Computed values

With r2SCAN, we obtain for a Cd(Cu) center in TaCr₃Cu₂S₈ (P2/m) (1 of 4 replaced) (remark: not the ground state) a lattice constant a of 6.088 Å, a length of lattice vector b of 6.989 Å, a c-axis length of 5.969 Å, an average distance from the dopant site to its 6 nearest neighbors of 2.673 Å and a relative variation of the volume per atom of 5.904 %.
Calculations on AlPd₅Nb (P4/mmm) with HSE06 yield a density of electronic states g(E) within roughly 0.4 eV on either side of the Fermi level of 0.289 states/eV per atom.
With r2SCAN, we obtain for a N(O) center (site 2 of 7) in lithium hexatitanate (C2/m) (3.85% N doping) a total spin moment per cell of 1 μB and a max. atomic spin moment m_s of 0.503 μB.
With rVV10, we obtain for a neutral Mo(Zr) center in MoZr₂Ge₆ (C222) (periodic cell with 36 atoms) a density of electronic states g(E) within roughly 0.4 eV on either side of the Fermi level of 0.361 states/eV per atom.
With MS-PBEl, we obtain for a neutral Ca(Ru) center in Ga₄Ru₄Ca₃ (I4̄3m) (periodic cell with 33 atoms) a density of electronic states g(E) within roughly 0.4 eV on either side of the Fermi level of 0.606 states/eV per atom.
With PBEsol, we obtain for a neutral Se-on-Ag antisite in LiAgGa2Se4 (I-4) (32-atom cell) a total spin moment per cell of 1 μB and a max. atomic spin moment m_s of 0.374 μB.
With PBEsol, we obtain for RuZr₄ (P1̄) a density of electronic states g(E) within roughly 0.4 eV on either side of the Fermi level of 1.060 states/eV per atom, an isotropic shear modulus μ (Hill approximation) of 49.49 GPa, a polycrystalline Young's modulus (Hill) of 130.5 GPa, a Poisson's ratio from the Hill-averaged bulk and shear moduli of 0.318, a polycrystalline longitudinal elastic wave velocity v_l of 4.891 km/s and a polycrystalline shear wave velocity of 2.525 km/s.
With HSE06, we obtain for a neutral Ga-on-Al antisite (next to 2 As and 2 P) in Ga2Al2P3As (Pm) (32-atom cell, from the pure elements) (remark: doubtful: it includes the strain energy of another functional's geometry) a formation energy of 0.38 eV.
Calculations on a Se(S) center (site 7 of 7) in ordered WS₁.₇₅Te₀.₂₅ (Pm) (1 of 28 replaced) with rVV10 yield a substitution energy of 0.65 eV.
Calculations on LaLuGa2O6 (R32) with HSE06 (remark: doubtful) yield a hole effective mass (harmonic mean over directions) of 1.613 m_e.
With r2SCAN, we obtain for an Au(Zn) center in ZnPdY (P31m) (1 of 9 replaced) a density of electronic states g(E) within roughly 0.4 eV on either side of the Fermi level of 0.615 states/eV per atom.
Calculations on Pd₉TaSb₂ (P4/mmm) with r2SCAN+SOC yield a density of electronic states g(E) within roughly 0.4 eV on either side of the Fermi level of 0.485 states/eV per atom.